Calculated properties

formula & case & functional & remark & initial-state O 1s core-level shift (CLS) from the mean O binding energy in the defect-free film [eV] & initial-state O 1s core-level binding energy shift relative to the same atom in the defect-free structure [eV] \\
\hline
amorphous InGaZnO4 & O atom (bonded to 1 Ga and 3 Zn; 3.14 Å from the defect) at an O vacancy (charge +2; the missing O was bonded to 1 Ga and 3 Zn; nearest metals Zn at 2.1 Å, Zn at 2.1 Å, Ga at 2.1 Å, Zn at 2.3 Å and Ga at 3.1 Å) & r2SCAN & not checked against measurements; a learned potential made the glass; without the cell's charged background, about 0.2 eV higher per unit of positive charge; with the core hole its sign may differ & 0.41 & 0.14 \\